Simulation summary

DFT-PBE predicts that La$_2$RuAlO$_6$ (space group P4/mmm, tetragonal) (remark: doubtful: it includes the strain energy of another functional's geometry) has a heat of formation of -2.6 eV atom⁻¹.

DFT-PBE gives rock-salt TiC (space group Fm-3m) (remark: without LO-TO splitting) an ω$_{max}$(Γ) of 512 cm^-1.

PET-OMAD-S+D3(BJ) (machine-learned potential) gives InGa$_3$As$_4$ (space group P$\bar{4}$3m, cubic) (-2.4% biaxial strain in the (001) plane) an E(ε) − E(0) of 7.849 meV atom⁻¹ and a mean biaxial stress (tension positive) of -2.327 GPa.

GW (G₀W₀@PBE) predicts that MoSTe (space group R3m) (+3% biaxial strain in the (0001) plane) has a calculated minimum direct band gap of 1.495 eV.